La2RuAg [P4/mmm] by r²SCAN => interband contribution to ε2 at 3 eV 15, interband contribution to ε2 at 5 eV 6.2
Sc5ZrAu4 [P4/mmm, no. 123] by r²SCAN => shortest Sc–Au bond length 2.91 angstrom, shortest Sc–Zr bond length 3.21 angstrom
CrSi4P4 [P1, no. 1] by r²SCAN => magnetisation μ0M 0.15 T, spin polarization ratio at the Fermi level -100 %
BaMgSn6 [P4/mmm] by r²SCAN => Vzz(Ba) -7.54 ×10²¹ V/m², η of the EFG at Ba 0.00, magnitude of the Ba quadrupole coupling constant 43.0 MHz, max. NQR freq. (Ba) 21.5 MHz, Vzz(Mg) -0.08 ×10²¹ V/m², η of the EFG at Mg 0.00